With rev-vdW-DF2, we obtain for trigonal Mo$_{2}$S$_{2}$Se$_{4}$Ta (P3m1) an electronic DOS in a window of about ±0.2 eV centered on the Fermi energy of 0.484 states/eV per atom.
Calculations on cubic FeMn$_{2}$Si (F$\bar{4}$3m) (on the lattice of Mn2FeGe) with HSE06 yield an electronic DOS in a window of about ±0.2 eV centered on the Fermi energy of 0.460 states/eV per atom, a spin polarization near the Fermi level of -59.16 % and a largest single-site spin moment (m$_{max}$) of 4.198 Bohr magnetons.
With BEEF-vdW, we obtain for BaPdZn2In (Imm2) (at 2 GPa) an electronic DOS in a window of about ±0.2 eV centered on the Fermi energy of 0.580 states/eV per atom.
Calculations on monoclinic GeMo$_{2}$Si$_{3}$ (C2) (on the lattice of Ti2GeSi3) with PBEsol yield an electronic DOS in a window of about ±0.2 eV centered on the Fermi energy of 0.135 states/eV per atom.
Calculations on trigonal Co$_{3}$Fe$_{2}$Ge (P$\bar{3}$m1) (-2% uniaxial strain along [0001]) with r2SCAN+rVV10 yield an electronic DOS in a window of about ±0.2 eV centered on the Fermi energy of 0.252 states/eV per atom, a spin polarization near the Fermi level of 15.65 %, a largest single-site spin moment (m$_{max}$) of 3.131 Bohr magnetons, an E(ε) − E(0) of 5.561 meV atom⁻¹ and a uniaxial stress (tension positive) of -7.825 GPa.
Calculations on orthorhombic PdPtZr$_{2}$ (Cmmm) (on the lattice of Ti2PtPd) with r2SCAN yield an electronic DOS in a window of about ±0.2 eV centered on the Fermi energy of 0.715 states/eV per atom, an average band velocity magnitude at E$_{F}$ of 6.068 10⁵ m/s, an isotropically averaged Drude plasma energy of 7.346 eV and a product of resistivity and electron mean free path, averaged over directions of 6.195 10⁻¹⁶ Ω m².
With optB86b-vdW, we obtain for tetragonal As$_{2}$BaNi$_{2}$ (I4/mmm) (on the lattice of BaRu2As2) an electronic DOS in a window of about ±0.2 eV centered on the Fermi energy of 0.783 states/eV per atom.
With r2SCAN+SOC, we obtain for hexagonal N$_{2}$Sc$_{4}$SeSn (P$\bar{6}$m2) (on the lattice of Sc4SnC2Se) an electronic DOS in a window of about ±0.2 eV centered on the Fermi energy of 0.384 states/eV per atom.
Calculations on hexagonal Cu$_{2}$Ga$_{3}$La (P6/mmm) with PBEsol yield an electronic DOS in a window of about ±0.2 eV centered on the Fermi energy of 0.308 states/eV per atom.
Calculations on tetragonal MgSiSr (P4$_{2}$/mmc) with PBEsol yield an electronic DOS in a window of about ±0.2 eV centered on the Fermi energy of 0.245 states/eV per atom, an elastic modulus C$_{11}$ of 64.82 GPa, an elastic modulus C$_{12}$ of 32.33 GPa, an elastic modulus C$_{13}$ of 15.96 GPa, an elastic modulus C$_{33}$ of 67.73 GPa and an elastic modulus C$_{44}$ of -9.26 GPa.
With HSE06, we obtain for tetragonal PdTa (P4/mmm) an electronic DOS in a window of about ±0.2 eV centered on the Fermi energy of 0.568 states/eV per atom, an average band velocity magnitude at E$_{F}$ of 6.499 10⁵ m/s, a Hill shear modulus of 77.70 GPa, a VRH Young's modulus of 208.8 GPa, an elastic modulus C$_{11}$ of 397.5 GPa and an elastic modulus C$_{12}$ of 119.0 GPa.
Calculations on tetragonal AsS$_{3}$Y$_{4}$ (I4/mmm) with BEEF-vdW yield an electronic DOS in a window of about ±0.2 eV centered on the Fermi energy of 0.421 states/eV per atom.
Calculations on TaIr2Ga (I4/mmm) with HSE06 yield an electronic DOS in a window of about ±0.2 eV centered on the Fermi energy of 0.084 states/eV per atom.
With WC, we obtain for MoNiSi2 (P4/nmm) an electronic DOS in a window of about ±0.2 eV centered on the Fermi energy of 0.231 states/eV per atom.
With OFR2, we obtain for white tin (Sn) (+0.8% biaxial strain in the (100) plane) an electronic DOS in a window of about ±0.2 eV centered on the Fermi energy of 0.463 states/eV per atom, an average band velocity magnitude at E$_{F}$ of 12.56 10⁵ m/s, an E(ε) − E(0) of 0.611 meV atom⁻¹ and a direction-averaged in-plane stress σ$_{ip}$ (positive for tension) of 0.642 GPa.
Calculations on LuCuAl (P63mc) (on the lattice of LuCuSn) with HISS+SOC yield an electronic DOS in a window of about ±0.2 eV centered on the Fermi energy of 0.425 states/eV per atom.
With HSE06, we obtain for monoclinic Bi$_{3}$GaP$_{4}$ (Pm) (on the lattice of In3GaP4) an electronic DOS in a window of about ±0.2 eV centered on the Fermi energy of 0.266 states/eV per atom.
With r2SCAN+SOC, we obtain for tetragonal NbPtTa$_{2}$ (P4/mmm) an electronic DOS in a window of about ±0.2 eV centered on the Fermi energy of 0.833 states/eV per atom and an average band velocity magnitude at E$_{F}$ of 3.241 10⁵ m/s.
Calculations on orthorhombic CaIrPd (Imma) with LAK yield an electronic DOS in a window of about ±0.2 eV centered on the Fermi energy of 0.504 states/eV per atom.
Calculations on tetragonal AuGaMg$_{4}$ (I422) with PBEsol yield an electronic DOS in a window of about ±0.2 eV centered on the Fermi energy of 0.364 states/eV per atom.
With HSE06, we obtain for tetragonal AuTi$_{3}$ (P4/mmm) (-1% biaxial strain in the (001) plane) an electronic DOS in a window of about ±0.2 eV centered on the Fermi energy of 0.597 states/eV per atom, an average band velocity magnitude at E$_{F}$ of 2.933 10⁵ m/s, an E(ε) − E(0) of 2.310 meV atom⁻¹ and a direction-averaged in-plane stress σ$_{ip}$ (positive for tension) of -2.087 GPa.
With r2SCAN+SOC, we obtain for orthorhombic MoSiV$_{2}$ (Ama2) (remark: doubtful: the average over energy may be far from the value at the Fermi level itself, and can even change the other way) an electronic DOS in a window of about ±0.2 eV centered on the Fermi energy of 0.695 states/eV per atom.
Calculations on cubic AuRuSnZn (F$\bar{4}$3m) with WC yield an electronic DOS in a window of about ±0.2 eV centered on the Fermi energy of 0.756 states/eV per atom and an average band velocity magnitude at E$_{F}$ of 4.518 10⁵ m/s.
With HSE06, we obtain for trigonal In$_{2}$S$_{3}$Y (P$\bar{3}$m1) (on the lattice of YSc2S3) an electronic DOS in a window of about ±0.2 eV centered on the Fermi energy of 0.457 states/eV per atom.
Calculations on orthorhombic CaSn$_{2}$Y (Amm2) with HSE06 yield an electronic DOS in a window of about ±0.2 eV centered on the Fermi energy of 0.512 states/eV per atom and an average band velocity magnitude at E$_{F}$ of 4.705 10⁵ m/s.
With vdW-DF3-opt2, we obtain for TiNbSe4 (P2/m) (+2% biaxial strain in the (001) plane) an electronic DOS in a window of about ±0.2 eV centered on the Fermi energy of 0.545 states/eV per atom, an E(ε) − E(0) of 7.509 meV atom⁻¹ and a direction-averaged in-plane stress σ$_{ip}$ (positive for tension) of 2.711 GPa.
Calculations on rhombohedral CaLaS$_{2}$ (R$\bar{3}$m) with HSE06 yield an electronic DOS in a window of about ±0.2 eV centered on the Fermi energy of 0.319 states/eV per atom and an average band velocity magnitude at E$_{F}$ of 6.628 10⁵ m/s.
Calculations on EuZn3In (I4mm) with HSEsol yield an electronic DOS in a window of about ±0.2 eV centered on the Fermi energy of 0.406 states/eV per atom, a spin polarization near the Fermi level of -0.40 % and a largest single-site spin moment (m$_{max}$) of 7.000 Bohr magnetons.
With PBEsol, we obtain for SrLa (P-3m1) (on the lattice of CaLa) an electronic DOS in a window of about ±0.2 eV centered on the Fermi energy of 1.361 states/eV per atom, an isotropically averaged Drude plasma energy of 2.870 eV, an ω$_{p}$ (basal plane) of 2.913 eV, an unscreened plasma frequency along c of 2.782 eV, a product of resistivity and electron mean free path, averaged over directions of 19.20 10⁻¹⁶ Ω m² and a bulk resistivity × MFP, basal plane of 19.28 10⁻¹⁶ Ω m².
Calculations on tetragonal AlIr$_{2}$SiSr$_{2}$ (P4mm) (-3% biaxial strain in the (001) plane) with vdW-DF-cx (remark: doubtful: it relaxed to a cell whose proportions differ from the given one's by over 8%) yield an electronic DOS in a window of about ±0.2 eV centered on the Fermi energy of 0.575 states/eV per atom, an E(ε) − E(0) of 24.41 meV atom⁻¹ and a direction-averaged in-plane stress σ$_{ip}$ (positive for tension) of -5.698 GPa.
With optPBE-vdW, we obtain for cubic Al$_{2}$Pd (Fm$\bar{3}$m) (+2.4% biaxial strain in the (001) plane) an electronic DOS in a window of about ±0.2 eV centered on the Fermi energy of 0.398 states/eV per atom, an average band velocity magnitude at E$_{F}$ of 10.27 10⁵ m/s, an E(ε) − E(0) of 7.899 meV atom⁻¹ and a direction-averaged in-plane stress σ$_{ip}$ (positive for tension) of 2.914 GPa.
Calculations on tetragonal AlMoNbTi (P4mm) (+3.6% shear strain between [001] and [110]) with TM yield an electronic DOS in a window of about ±0.2 eV centered on the Fermi energy of 0.502 states/eV per atom, an average band velocity magnitude at E$_{F}$ of 2.864 10⁵ m/s, an E(ε) − E(0) of 5.606 meV atom⁻¹ and a shear stress τ of 3.014 GPa.